Simulation summary

| compound | space group | case | functional | remark | E_f [eV] |
|---|---|---|---|---|---|
| HfTiIr4Zn2 | P4/mmm | neutral Hf vacancy, 32-atom cell, from the pure elements | PET-MAD-S 1.6 (machine-learned potential) | - | 4.76 |
| rhombohedral Al4InP4Sb | #160 | neutral phosphorus monovacancy (site 1 of 4), 40-atom cell, from the pure elements | HSE06 | doubtful: it includes the strain energy of another functional's geometry | 2.85 |
| trigonal F6NaRhSr | #149 | neutral interstitial oxygen atom, 27-atom cell, from the pure elements | r²SCAN+D3(BJ) | - | 1.22 |
| Cs2PbPdCl6 | Fm-3m | neutral Cl vacancy, 40-atom cell, from the pure elements | PBEsol | - | 1.40 |
| rhombohedral Al2C3Nb2Ti3 | #166 | neutral interstitial nitrogen atom, 40-atom cell, from the pure elements | HSE06 | doubtful: it includes the strain energy of another functional's geometry | -0.09 |
| trigonal AlAs4In5P2 | #156 | neutral arsenic monovacancy (site 4 of 4), 48-atom cell, from the pure elements | HSE06 | doubtful: it includes the strain energy of another functional's geometry | 2.95 |
| rhombohedral CrIn2S6Sc | #146 | neutral scandium antisite on the indium site (site 1 of 2), 40-atom cell, from the pure elements | HSE06 | doubtful: it includes the strain energy of another functional's geometry | -3.65 |
| MgHg2Zn2S5 | R3m | neutral O interstitial, 30-atom cell, from the pure elements | PBEsol | - | -0.67 |
| monoclinic Al5GaIn2N8 | #8 | neutral nitrogen monovacancy (site 7 of 8), 32-atom cell, from the pure elements | r²SCAN | - | 4.36 |
| HfPd2Ag | P4/mmm | neutral H interstitial, 32-atom cell, from the pure elements | r²SCAN+D3(BJ)-ATM+SOC | doubtful: it includes the strain energy of another functional's geometry | 0.27 |
| PtS2 | - | neutral sulfur monovacancy in a sheet, 36-atom cell, S-rich | HSE06 | - | 1.99 |
| monoclinic AlAs3Ga5Sb3 | #8 | neutral gallium monovacancy (site 4 of 5), 36-atom cell, from the pure elements | HSE06 | doubtful: it includes the strain energy of another functional's geometry | 3.62 |
| trigonal ordered Hf0.6Ti0.4Se2 | #164 | neutral hafnium monovacancy (site 1 of 2), 45-atom cell, from the pure elements | r²SCAN+D3(BJ) | - | 8.09 |
| tetragonal BaCu2InS4 | #121 | neutral indium antisite on the barium site, 32-atom cell, from the pure elements | PBEsol | - | 4.09 |
| tetragonal MgSn2Y | #121 | neutral magnesium monovacancy, 32-atom cell, from the pure elements | PET-MAD-S 1.6 (machine-learned potential) | - | 1.04 |
| tetragonal Al3Hf12Ti | #123 | neutral interstitial argon atom, 32-atom cell, from the pure elements | PET-MAD-S 1.6 (machine-learned potential) | - | 6.44 |
| hexagonal Ba2CuP2Pd | #187 | neutral palladium monovacancy, 24-atom cell, from the pure elements | MACE-MPA-0 (machine-learned potential) | - | 1.52 |
| LaPt4Zn2Al | R-3m | neutral Pt vacancy (4-fold site), 32-atom cell, from the pure elements | optPBE-vdW | doubtful: it includes the strain energy of another functional's geometry | 1.15 |
| rhombohedral I6KNa2Sc | #146 | neutral sodium monovacancy (site 1 of 2), 30-atom cell, from the pure elements | SevenNet-0 (machine-learned potential) | - | 1.94 |
| trigonal Cd2OS | #156 | neutral cadmium monovacancy (next to 1 O), 36-atom cell, from the pure elements | MACE-MPA-0 (machine-learned potential) | - | 2.80 |
| tetragonal Co2InSc | #123 | neutral scandium monovacancy, 32-atom cell, from the pure elements | PBEsol | - | 4.15 |
| orthorhombic Ca2S4Sn | #40 | neutral tin antisite on the calcium site (5-fold site), 28-atom cell, from the pure elements | r²SCAN+rVV10 | - | 4.09 |
| tetragonal Ca2Ge4NiPt3 | #115 | neutral nickel antisite on the platinum site (5-fold site), 30-atom cell, from the pure elements | SevenNet-0 (machine-learned potential) | - | 0.59 |
| tetragonal AgAl4Au3La2 | #115 | neutral silver antisite on the gold site (5-fold site), 30-atom cell, from the pure elements | PET-MAD-S 1.6 (machine-learned potential) | - | 1.27 |
| monoclinic As6Ga5In2Sb | #8 | neutral interstitial hydrogen atom, 42-atom cell, from the pure elements | BEEF-vdW | doubtful: it includes the strain energy of another functional's geometry | 1.94 |
| cubic InSSc3 | #221 | neutral indium antisite on the sulfur site, 40-atom cell, from the pure elements | r²SCAN | doubtful | 6.88 |
| cubic CuGaZr | #216 | neutral zirconium antisite on the gallium site, 48-atom cell, from the pure elements | r²SCAN+SOC | - | 4.09 |
| orthorhombic Al4CuRh3 | #47 | neutral aluminum antisite on the rhodium site (site 1 of 2), 32-atom cell, from the pure elements | LDA | doubtful: it includes the strain energy of another functional's geometry | 2.37 |
| rhombohedral CCr2N3Ti2 | #166 | neutral chromium antisite on the titanium site, 32-atom cell, from the pure elements | HSE06 | doubtful: it includes the strain energy of another functional's geometry | 2.17 |
| Ba3MgLa3Se8 | R-3m | neutral Se vacancy (6-fold site), 30-atom cell, from the pure elements | HSE06 | doubtful: it includes the strain energy of another functional's geometry | 5.05 |
| hexagonal AlCa3Na3P4 | #186 | neutral phosphorus interstitial, 44-atom cell, from the pure elements | LDA | doubtful: it includes the strain energy of another functional's geometry | 1.05 |
| tetragonal BaCoLaMg2 | #123 | neutral lanthanum antisite on the magnesium site, 30-atom cell, from the pure elements | vdW-DF-cx | doubtful: it includes the strain energy of another functional's geometry | 0.31 |